DFT results

gas-phase dissociative electron attachment e⁻ + AlH(nPr) → Al(nPr) + H⁻
functional: PBE0-D3(BJ)//ωB97X-D3(BJ)
remark: not checked against measurements
thermodynamic threshold energy at 0 K: 1.48 eV

Au (gold) in #225, substitutional Al on the Au site at the maximum of the generalized stacking fault energy (GSFE) curve for 1/6[11-2] slip on the (111) plane
functional: RPBE on r2SCAN geometries
remark: not checked against measurements
ΔE_seg (site adjacent to the fault plane, nearest position, negative = segregation favored): -0.025 eV

normal spinel magnesium aluminum oxide, Ga_Mg, μi = μi(pure element) for every species
functional: hybrid DFT (HSE06)
remark: a lower state may be missing; not checked against measurements
formation energy with the Fermi level at midgap: 1.89 eV
equilibrium charge state for a mid-gap Fermi level: 1 e
formation energy at the VBM for charge state +1: -1.71 eV
formation energy at the VBM for charge state 0: 4.80 eV
formation energy at the VBM for charge state -1: 11.33 eV

saddle point for the gas-phase InF3 + SiH4 → In(SiH3)F2 + HF silylation reaction, singlet PES
functional: ωB97X-D3(BJ)
distance between the H and F atoms of the bond being made: 1.25 Å
Mayer bond order (MBO) of the H–F bond being formed: 0.35

a free-standing (101) film of 5 cation layers cut from tetragonal (P42/nmc) Hf0.5Zr0.5O2, indexed on a 3.6 × 3.6 × 5.2 Å cell, Hf and Zr in alternate planes, at -1.5% biaxial strain, bare
functional: r2SCAN+rVV10
remark: not checked against measurements
mean bond distance from O to its 3 nearest-neighbor cations at the surface the polarization points toward: 2.21 Å
average Bader charge on O atoms bonded to 3 cations at the positively polarized surface: -1.34 e
mean bond distance from O to its 4 nearest-neighbor cations at the surface the polarization points toward: 2.19 Å
average Bader charge on O atoms bonded to 4 cations at the positively polarized surface: -1.34 e

AB-type thermal ALD of Rh on the Rh(111) surface with A = RhF6 and B = AlH3(N(CH3)3), doses: 10 Pa for 2 s then 100 Pa for 10 s, with 5 s purges
functional: a mean-field microkinetic model on r2SCAN+rVV10//rev-vdW-DF2 (worse than guessing on published processes)
remark: this model missed its lab check; the slab's lower magnetic state isn't used; no growth of Rh, with solid AlF3 favoured; that may be false, as this functional puts deposition too far uphill; not yet steady
net Rh growth per cycle at 100 °C: 0.00 atoms/nm²

the gas-phase dissociative electron attachment e⁻ + RhCp(CO) → Rh(CO)⁻ + Cp
functional: B2GP-PLYP-D3(BJ)//ωB97X-D3(BJ)
remark: not checked against measurements; a ground state's spin is unsure
thermodynamic threshold energy at 0 K: 1.59 eV

reaction Al(dmap)Cl2* → AlCl2* + dmap* on Al-terminated θ-CuAl2(001), dmap: 1-dimethylamino-2-propoxide
functional: RPBE//rev-vdW-DF2
activation energy (Ea) relative to the adsorbed reactant state: 1.45 eV
ETS − E(gas-phase reactant): 0.98 eV

clean Mo(110), C atom (bonded to 3 H and Pt) of intact adsorbed Pt(MeCp)Me3, 0.89 nm⁻² coverage
functional: r2SCAN ΔSCF on r2SCAN+rVV10 geometries
remark: not checked against measurements; partly dissociated, with a bond stretched by over 18%
C 1s core-electron binding energy shift ΔCEBE relative to C with 3 H and Pt as bonded neighbours in Pt(MeCp)Me3 vapour, after adding the work function of the surface without the adsorbate: -1.30 eV
initial-state part of the C 1s shift (relative to C bonded to 3 H and Pt in gaseous Pt(MeCp)Me3, after adding the adsorbate-free surface's work function): 0.81 eV
final-state (screening) part of the C 1s shift (relative to C bonded to 3 H and Pt in gaseous Pt(MeCp)Me3, after adding the adsorbate-free surface's work function): -2.11 eV

HCl-adsorbed rutile SnO2(110) (surface density 1.6 HCl nm⁻², no preadsorbed species), lateral cell area of 1.29 nm²
functional: r2SCAN+rVV10
remark: sensitive to the slab's thickness
mean Bader charge of added Cl bonded to 1 Sn: -0.61 e
average Cl–Sn distance for added Cl with 1 bonded Sn neighbours: 2.392 Å

Hf(OEt)4 adsorbed on bare Cu(111), molecular adsorption, coverage 0.67 nm⁻²
functional: r2SCAN+rVV10
length of the shortest adsorbate-to-surface Hf-Cu bond: 2.88 Å
length of the shortest adsorbate-to-surface O-Cu bond: 2.01 Å
largest change in Hf–O bond distance upon adsorption: 0.149 Å
largest change in C–O bond distance upon adsorption: 0.032 Å

amorphous 1:3:6 indium-gallium-zinc oxide, In atom (with a share of the trapped electrons; neighbours O at 2.13, 2.14, 2.17 and 2.52 Å; nearest metal Ga at 2.73 Å; 2.66 Å from the defect) at interstitial H (charge -1; as a hydroxyl; nearest metals Ga at 2.4 Å, Zn at 2.6 Å, In at 2.7 Å, In at 2.7 Å and Zn at 3.0 Å)
functional: DFT (r2SCAN)
remark: a learned potential made the glass; metals trap two of the electrons, and in HSE06 such forms are almost never as stable as charge +1
increase in s-electron count within the atomic sphere relative to the same atom without the defect: 0.09